First-principles data

compound & space group & theory & remark & highest-frequency Γ mode without LO–TO splitting [cm⁻¹] \\
\hline
intermetallic La$_{2}$PtAu & R3m & GGA-PBEsol & without LO-TO splitting & 141 \\